Computed values

Formula	Symmetry	Theory	Result
Rb2AsOF5	I4mm	hybrid DFT (HSE06)	computed band gap 5.5 eV
tetragonal K₂NbCl₆	P4/mnc	hybrid DFT (HSE06)	sizes of the largest moments within atomic spheres (Nb) 0.64 μB